According to r2SCAN+rVV10, a Cl atom (bonded to 3 Ru of the surface; one of 3 alike) of reacted MoOCl4 (split into ClMoO (on Ru) and 3 × Cl (on Ru)) on bare Ru(0001) (coverage 0.99 per nm²) (remark: other products may be lower) has a closest Cl–Ru contact distance to the surface of 2.47 angstrom, a maximum Cl–Ru bond distance to the substrate of 2.48 angstrom and a height z (z = 0 at the top heavy atom of the adsorbate-free surface) of 1.9 angstrom.
According to HSE06 on r2SCAN geometries, an O atom (bonded to 2 In and 2 Zn; 3.03 Å from the defect) at an O vacancy (charge 0; the missing O was bonded to 3 In and 1 Zn; nearest metals In at 1.2 Å, Zn at 2.1 Å, In at 2.3 Å, In at 3.1 Å and In at 3.2 Å) in amorphous ternary oxide containing indium and zinc in a mole ratio of 1 to 2 (remark: such values missed their lab check; a learned potential made the glass; the structure isn't a minimum in HSE06) has a ¹⁷O QCC (C_Q) of 3.15 MHz.
According to harmonic transition-state theory on optB88-vdW//rev-vdW-DF2, MoI* dissociation to Mo* and I* on the Mo(110) surface (remark: the same calculation in rev-vdW-DF2 missed its lab check on barriers) has a log10 of the rate constant of the forward reaction in s⁻¹ at 200 °C of 10.8, a log10 of the rate constant of the forward reaction in s⁻¹ at 300 °C of 11.1, a log10 of the rate constant of the forward reaction in s⁻¹ at 400 °C of 11.2 and a log10 of the reverse rate coefficient in s⁻¹ per surface site at 300 °C, for unit coverages of the reacting species of 10.1.
At the r2SCAN+rVV10 level, tetragonal (P4mm) PbTiO3(001) sandwiched between RuO2-terminated SrRuO3(001) electrodes under short-circuit conditions (17 cation planes thick, ending in PbO, at -1% biaxial strain, cubic perovskite SrRuO3 strained to fit the film, abrupt single-domain model, at the interface that the polarization points toward) (remark: not checked against measurements) shows an areal density of O(film)–Ru(electrode) contacts of 6.8 per nm², a shortest O(film)–Ru(electrode) distance of 2.17 angstrom, an interatomic distance averaged over O(film)···Ru(electrode) contacts of 2.17 angstrom, an areal density of Pb(film)–O(electrode) contacts of 27.1 per nm², a shortest Pb(film)–O(electrode) distance of 2.53 angstrom and an interatomic distance averaged over Pb(film)···O(electrode) contacts of 2.53 angstrom.
At the r²SCAN level, an O atom (bonded to 1 In and 2 Zn; 3.67 Å from the defect) at an O vacancy holding one H (charge +1; as H on metal; the missing O was bonded to 1 Ga and 2 Zn; nearest metals Ga at 1.8 Å, Zn at 2.0 Å, Zn at 2.5 Å, Zn at 3.5 Å and Zn at 3.7 Å) in non-crystalline In–Ga–Zn oxide with [In]:[Ga]:[Zn] = 1:1:2 (remark: such values missed their lab check; a learned potential made the glass) shows a ¹⁷O QCC (C_Q) of 2.50 MHz and an asymmetry η_Q of the quadrupole coupling tensor of 0.73.
According to RPBE//rev-vdW-DF2, adsorbed CH3CH(CH2)OH on Ni(111) (remark: the same calculation in rev-vdW-DF2 missed its lab check) has a formation energy relative to CH4(g), H2O(g) and H2(g) of 3.52 eV.
At the CCSD(T)//ωB97X-D3(BJ) level, the gas-phase dissociative ionization e⁻ + B(SiH3)Cl2 → BCl2 + SiH3⁺ + 2 e⁻ (remark: not checked against measurements) shows a thermochemical threshold E_th(0 K) of 11.76 eV.
At the r2SCAN with HSE06 band edges level, a Ni atom occupying a Si lattice site (Ni_Si) in 4H-CSi in #186 (on the 2b site with 4 C neighbours at a mean 1.89 Å) (remark: this method missed its lab check) shows an upper limit of the stable charge-state range of 2 e and a lowest thermodynamically stable charge state of -2 e.